Relaxed structures from a DFT study of MoH2Cp adsorbed on Si-terminated Mo5Si3(110)

They can include metastable forms and reference structures, such as a clean host or a free molecule. Learned potentials proposed many of the starting structures, and made any amorphous part.

A slab (C5H7Mo31Si24), relaxed in rev-vdW-DF2 with the first 21 atoms held:
67
Lattice="10.0396 0 0 -0.743 10.012 0 0 0 25" pbc="T T F"
Si 9.141 0.834 6
Si 7.344 2.503 6
Si 5.547 4.172 6
Si 3.75 5.84 6
Si 1.953 7.509 6
Si 0.156 9.178 6
Mo 6.842 0.161 7.01
Mo 1.4 1.508 7.01
Mo 3.248 3.498 7.01
Mo 7.846 4.845 7.01
Mo -0.346 6.835 7.01
Mo 4.251 8.183 7.01
Si 4.121 0.834 7.129
Si 0.527 4.172 7.129
Si 6.973 7.509 7.129
Mo 8.93 2.409 8.058
Mo 5.758 2.597 8.058
Mo 5.335 5.746 8.058
Mo 2.164 5.935 8.058
Mo 1.741 9.083 8.058
Mo 8.61 9.272 8.058
Mo 5.001 0.021 9.427
Si 0.76 0.818 9.381
Si 7.483 0.823 9.385
Mo 3.235 1.648 9.424
Mo 1.405 3.348 9.424
Si 3.863 4.161 9.379
Si 7.222 4.167 9.373
Mo -0.349 4.989 9.427
Mo 7.861 6.685 9.424
Si 0.267 7.523 9.385
Si 3.621 7.51 9.373
Mo 6.085 8.334 9.424
Mo 8.934 2.435 10.739
Mo 5.758 2.558 10.739
Mo 5.329 5.738 10.721
Mo 2.125 5.932 10.739
Mo 1.767 9.089 10.739
Mo 8.604 9.266 10.786
Mo 6.793 0.171 11.75
Mo 1.43 1.54 11.716
Mo 3.263 3.513 11.747
Mo 7.875 4.81 11.726
Mo -0.332 6.787 11.75
Si 6.923 7.455 11.743
Mo 4.214 8.209 11.726
Si 4.109 0.852 11.842
Si 0.546 4.161 11.842
Si 9.215 0.897 12.821
Si 7.342 2.506 12.813
Si 5.556 4.176 12.764
Si 3.753 5.849 12.764
Si 1.956 7.508 12.813
Si 0.213 9.257 12.821
H 8.746 6.931 13.375
H 6.264 9.231 13.374
Mo 7.982 8.596 13.695
H 6.238 6.675 15.285
C 6.958 7.471 15.465
H 8.915 6.377 15.564
C 8.37 7.317 15.608
C 6.665 8.861 15.603
H 5.676 9.309 15.555
C 8.949 8.605 15.821
C 7.889 9.565 15.817
H 8.733 0.621 15.986
H -0.038 8.811 15.993
